First-principles data

Pt5NbSi (#123), (111) facet by r2SCAN+rVV10 → surface energy σ 2.11 J/m2